Computed values

Na2AgTlBr5Cl (P1); PET-OMat-S (machine-learned potential); formation enthalpy -1.06 eV atom⁻¹
Na2AgCuSe2 (P-6m2); DFT (r2SCAN); formation enthalpy -0.67 eV atom⁻¹
ScZrSnN (P-3m1); PET-OMAD-S (machine-learned potential); formation enthalpy -1.37 eV atom⁻¹
Ta2Mo2CN3 (Pm); LAK (remark: doubtful: it includes the strain energy of another functional's geometry); formation enthalpy -0.74 eV atom⁻¹
Cd2OTe (Pnma); DFT (r2SCAN); formation enthalpy -0.74 eV atom⁻¹
CuInSiSe4 (I-4); OFR2; formation enthalpy -0.47 eV atom⁻¹
TaVIr2 (I-4m2); DFT (PBEsol); formation enthalpy -0.47 eV atom⁻¹
Sr3CaCl8 (Pm-3m); rVV10; formation enthalpy -2.73 eV atom⁻¹
Ca3YLu2Ir6 (Cmmm); hybrid DFT (HSE06); formation enthalpy -0.57 eV atom⁻¹
TiV2Si2C5 (P3m1); DFT (r2SCAN); formation enthalpy -0.16 eV atom⁻¹
NbNi2Cu (P4/mmm); DFT (r2SCAN); formation enthalpy 0.06 eV atom⁻¹
Au4BP (P4/mmm); hybrid DFT (HSE06) (remark: doubtful: it includes the strain energy of another functional's geometry); formation enthalpy 0.54 eV atom⁻¹